formula; space group; system; functional; net magnetic moment μ [μ_B/atom]
tetragonal Ni2PdFe2; P4/mbm; -; PBEsol+SOC; 1.5
orthorhombic W2ULaB8; Amm2; -; PBEsol+SOC; 0.0
1T-VS2; -; -; GGA-PBEsol; 0.2
monoclinic Pd2Co(100) slab; C2/m; t_film = 19.4 Å; r²SCAN; 0.9